First-principles data

r2SCAN+U run on PbCu2F6 (space group C2/m) finished: Cu-site μ_spin magnitude (incl. SOC) = 0.80 μB
r²SCAN run on AmMoO5 (space group P21/c) finished: Am-site μ_spin magnitude (incl. SOC) = 4.37 μB, total spin magnetization with SOC = 4.84 μB per formula unit
r²SCAN run on SrScSn (space group Pnma) finished: Sc-site μ_spin magnitude (incl. SOC) = 0.54 μB, total spin magnetization with SOC = 1.00 μB per formula unit
r²SCAN run on PuH2CP2O6 (space group C2/m) finished: Pu-site μ_spin magnitude (incl. SOC) = 3.46 μB, total spin magnetization with SOC = 3.85 μB per formula unit
r2SCAN+rVV10 run on FrEuBr3 (space group Cmcm) finished: Eu-site μ_spin magnitude (incl. SOC) = 6.86 μB, total spin magnetization with SOC = 6.98 μB per formula unit
r²SCAN run on CrPt2Cu (space group I4/mmm) finished: Cr-site μ_spin magnitude (incl. SOC) = 2.96 μB
r²SCAN run on PaPuO4 (space group I41/amd) finished: Pa-site μ_spin magnitude (incl. SOC) = 0.17 μB, Pu-site μ_spin magnitude (incl. SOC) = 4.10 μB, total spin magnetization with SOC = 4.80 μB per formula unit
r²SCAN run on GdPt4In (space group F-43m) finished: Gd-site μ_spin magnitude (incl. SOC) = 7.01 μB, total spin magnetization with SOC = 7.03 μB per formula unit